[LDA] ordered In₀.₂Ga₀.₄Al₀.₄As (space group Imm2): hole effective mass (harmonic mean over directions) = 0.110 mₑ
[PET-MAD-S 1.6 (machine-learned potential)] LiAlSe2 (space group P-3m1): stiffness matrix element C44 = 19.52 GPa, isotropic Poisson ratio (VRH) = 0.262, speed of sound (longitudinal, polycrystalline) = 4.772 km s⁻¹, transverse elastic wave velocity in the polycrystal = 2.711 km s⁻¹, Debye temperature (elastic) = 337.9 K